an O vacancy near the interface of HfO2 on In-terminated InP(001), 0.3 Å into the amorphous HfO2 from interface 1, the upper cation-terminated (001) face of InP against HfO2, at a site bonded to 1 Hf + 2 In; TASK (remark: one site in one model; shallow levels aren't counted; includes a wider rearrangement of the stack); stable charge with the Fermi level at the VBM of InP 1 e; stable charge with the Fermi level at the CBM of InP 0.00 e